First-principles data

compound & space group & case & observed & method & remark & result \\
\hline
gas-phase dissociative electron attachment e⁻ + SiMe3(NiPr2) → SiMe2(NiPr2) + CH3⁻ & - & - & - & PBE0-D3(BJ)//ωB97X-D3(BJ) & not checked against measurements & thermodynamic threshold energy at 0 K 3.77 eV \\
single Nb atom on freestanding pristine monolayer WSe$_2$ in the 1H phase & - & where it lands, in a periodic sheet of 81 atoms & - & r²SCAN+rVV10 & - & energy of the highest occupied state referenced to the atom-side vacuum level -4.07 eV; ε$_{LUMO}$ relative to E$_{vac}$ on the atom's side -3.40 eV \\
germanium & Fd$\bar{3}$m, No. 227 & As_Ge at the (111) CTB, charge 0, with its carrier, as in a heavily doped crystal, relative to its site in the bulk & - & PBEsol on rescaled r²SCAN geometries (VASP) & not checked against measurements & site energy at 1.2 Å from the fault center (hexagonal stacking) -0.038 eV; site energy ΔE in a cubic (ABC) stacking environment, 2.1 Å from the central plane of the planar defect -0.025 eV \\
wurtzite-type CoO(0001) surface with a bridging OH coverage of 5.7 nm⁻² (model of the native oxide of Co) & - & reaction pyridine → C5H4N* + H* (by C-H scission), 1.40 nm² cell, gas at 10 Pa & - & transition-state theory on optB88-vdW//r²SCAN+rVV10 & r2SCAN+rVV10 missed its lab check on sticking probabilities; a lower path may exist; other bonds change too; this method nearly closes the oxide's gap & log10 of the back-reaction rate constant in s⁻¹ at 250 °C 7.6 \\
surface reaction TiI4(ads) + H(ads) → TiI3(ads) + HI(ads) on Si-terminated TiSi(210) (lattice parameters b < c < a) & - & - & - & optB88-vdW//rev-vdW-DF2 & the same calculation in rev-vdW-DF2 missed its lab check; probably too high; no saddle, and the path may rise further & E$_a$ along the proposed path (from separately adsorbed reactants) 1.92 eV \\
wurtzite AlN with Zn on 16.7% of the cation sites and Ti on 16.7% of the cation sites & - & stress-free, one quasi-random Al32Zn8Ti8N48 cell & - & PBEsol & - & longitudinal acoustic velocity along c (open circuit) 8.80 km/s \\
the gas-phase dissociative ionization e⁻ + LuCl2 → LuCl + Cl⁺ + 2 e⁻ & - & - & - & PBE0-D3(BJ)//ωB97X-D3(BJ) & not checked against measurements & thermodynamic threshold energy at 0 K 17.52 eV \\
clean Ru(0001) & - & band of the Mo-O stretch of O bonded to Mo and Ru (one mode per cell) at the reacting site after the step MoO2Cl2 → MoOCl2* + O*, 1.0 nm² cell & - & r²SCAN+rVV10 & not checked against measurements; the product may have lower forms & absolute IR intensity A per cell (E-field perpendicular to the surface) 0.9 km/mol \\
Mo(CH$_2$CHCHCH$_2$)* → Mo* + CH$_2$CHCHCH$_2$* on the Mo(110) surface & - & - & - & rev-vdW-DF2 & - & d$_{TS}$(Mo-C), breaking bond 2.94 Å; magnitude of the TS imaginary frequency with the slab atoms held fixed 120 cm⁻¹; net atomic Bader charges summed over the adsorbate in the transition state -0.98 e; zero-point energy correction to the forward activation energy 0.02 eV \\
amorphous oxide with a metal composition of In:Ga:Zn = 1:1:2 & - & O atom (bonded to 2 Ga and 1 Zn at 1.85 to 1.94 Å), defect-free, quenched sample 3 & - & HSE06 on r²SCAN geometries & such values missed their lab check; a learned potential made the glass & oxygen-17 quadrupolar coupling C_Q 4.62 MHz \\
fcc scandium(II) hydride & - & - & formation enthalpy -200 kJ/mol & optB88-vdW//rev-vdW-DF2 & not checked against measurements & ΔE$_f$ -0.74 eV atom⁻¹ \\
the gas-phase dissociative electron attachment e⁻ + Rh(Me-amd)(C2H4) → Rh(C2H4) + Me-amd⁻ & - & Me-amd: N,N'-dimethylacetamidinato & - & ωB97M-V//ωB97X-D3(BJ) & not checked against measurements & thermodynamic threshold energy at 0 K 1.36 eV \\
reaction NHNH* → 2 NH* on Mo/N-terminated β-Mo2N(001) & - & - & - & optB88-vdW//rev-vdW-DF2 & not checked against measurements & ΔE of reaction with adsorbates at infinite separation -1.39 eV \\
gaseous Rh(EtCp)(C2H4)2 & - & name: (ethylcyclopentadienyl)bis(ethylene)rhodium & - & ωB97M-V//ωB97X-D3(BJ) & not checked against measurements & ionization energy without geometry relaxation 7.22 eV; adiabatic IE 6.64 eV \\
the reaction CH2CHCHC* → CHCHCHC* + H* on Al-terminated RuAl(100) & - & - & - & r²SCAN+rVV10//rev-vdW-DF2 & not checked against measurements & ΔE of reaction with adsorbates at infinite separation 0.64 eV \\
one Pd atom on a substrate-free 1H-WSe$_2$ single layer with an isolated Se vacancy in the upper atomic plane of Se & - & - & - & RPBE on r²SCAN+rVV10 geometries & not checked against measurements & energy barrier for penetration through the sheet from above, measured from the landing site 5.22 eV; crossing barrier from the lower face to the upper face, with the landed adatom as initial state 3.06 eV \\